First-principles data

CsBeBr3 (R3m) was studied in HSE, where its calculated E<sub>g</sub> equals 5.38 eV.

Within r²SCAN with the coupling to phonons, CuSe<sub>2</sub> (#205) is found to have an electronic heat capacity coefficient γ<sub>el</sub> (r2SCAN functional) of 6.56 mJ/(mol K²).

Within phonons alone in r²SCAN, at 300 K, MgLi<sub>4</sub> (#166) is found to have a r2SCAN electron mean free path at 300 K of 13.0 nm.

Within r²SCAN, with independent particles, HgCaSr<sub>3</sub> (#8) is found to have a thin-film extinction coefficient (k) at λ = 193 nm of 1.14, a n<sub>film</sub>(193 nm) of 0.85 and a film thickness required to reach an optical density of 3 at 193 nm of 99 nm.